Task: estimate the SCAN result for Ba₄SSe₃ (P4/mmm, No. 123) (remark: doubtful).
Answer: effective mass of electrons 0.43 m0

Q: What does HSE06 hybrid DFT give for SrRuP (P4/nmm, No. 129)?
A: The volume per atom is 24.3 Å3/atom.